DFT results

With r2SCAN+U, we obtain for CrSbO4 (space group Cmmm) (at 300 K) a cutoff frequency for 50% of the phonon heat transport of 115 cm-1 and a cutoff frequency for 90% of the phonon heat transport of 270 cm-1.